Simulation summary

1. CdGeO3 ilmenite (R-3), (2-1-13) surface: r2SCAN+rVV10 surface energy 1.2 J/m2